Calculated properties

Within HSE06 with spin–orbit coupling, P_i in the a-Ti0.50Si0.50 layer of a contact to Si (site 2, coordination 1 Ti + 4 Si, sample 1) is found to have a segregation energy from the bulk of -0.77 eV and a shift of the electron barrier of 0.106 eV. Within a tunnelling model on HSE06 with spin–orbit coupling, Si0.5Ge0.5 contacted by an amorphous Ti0.50(Si,Ge)0.50 film containing phosphorus on germanium site 6 (adjacent to 7 Ti, 1 Ge and 1 Si, sample 4) is found to have a log10 of the contact resistivity in Ω cm² of -8.66. Within kinetic Monte Carlo on BEEF-vdW (VASP), O-covered Zr(0001) prepared by dosing 300 L of O2 at 600 K is found to have an oxygen coverage of 1 ML. the Al hop across Si-O-Si unit no. 27 (137°), along Si(IV)-O-Si(IV), in SiO2 glass (model B) was studied in HSE06, where its formation energy relative to the atom in crystalline Si equals 2.37 eV, its energy change in the hop equals 0.000 eV and its migration barrier equals 0.57 eV. a (10-12) grain boundary in Ru with interstitial C at site 2 was studied in r2SCAN, where its excess volume equals 0.361 Å and its specific resistance equals 0.613 fΩ m². Within LDA (VASP, on a learned potential's structure, relaxed ang: 5), a Σ5(210) grain boundary in Mo with its roomy atom taken out and its tight atom taken out is found to have a segregation energy per defect of -2.88 eV and a boundary energy of 2.129 J/m². Li migration along O-Si⁴⁺-O at the Si(001)/SiO2 interface under -1.5% strain (model B, around site 20, Si-O-Si angles 149° and 144°) was studied in HSE06, where its formation energy relative to the atom in crystalline Si equals 0.11 eV. Within the mean of r²SCAN and BEEF-vdW, O adsorbed on monolayer Mo on W(110) under +1% strain is found to have a O adsorption energy at 1/4 ML of -4.33 eV, a O adsorption energy from 1/4 to 1/2 ML of -4.05 eV, a O adsorption energy from 1/2 to 1 ML of -3.49 eV, a change in work function at 1/4 ML of 0.10 eV, a upright O vibration at 1/4 ML of 473 cm⁻¹ and an energy of swapping the top two layers under oxygen of 0.13 eV/atom. Within r2SCAN, P substituting for Si in plane 3 (site 1, 4 Si neighbors) at the a-Pt0.50Si0.50/Si interface, sample 2 is found to have a volume added by the dopant of -1.23 Å³, an energy left once the dopant is taken out of -0.045 eV and a volume change left once the dopant is taken out, in size of 1.3 Å³. Si migration along O-Si⁴⁺-O at a rough Si(001)/SiO2 interface (around site 22, Si-O-Si angles 145° and 130°) was studied in r²SCAN (VASP, on a learned potential's structure, mesh: 2), where its formation energy relative to the atom in crystalline Si equals 4.76 eV. Within HSE06, a-SiO2 model A with H migrating along O-Si(IV)-O around site 100 (Si-O-Si = 144° and 140°, charge state +1) is found to have a formation energy relative to the atom in crystalline Si and a host with the same charge of -5.00 eV. Within r²SCAN (VASP, on a learned potential's structure, coarse mesh), the Mo Σ5(310) GB with interstitial O (site 1) in a 2× supercell is found to have a segregation energy per defect of -2.15 eV and a boundary energy of 0.73 J/m².